First-principles data

rev-vdW-DF2 predicts that CCCC on Ru(0001) (remark: this method missed its lab check) has an E_f (vs. CH4(g), H2(g)) of 6.10 eV.
r2SCAN+rVV10//rev-vdW-DF2 gives BHOH on Mo(321) (remark: the same calculation in rev-vdW-DF2 missed its lab check) a ΔEf (vs. BH3(g), H2O(g), H2(g)) of -3.53 eV.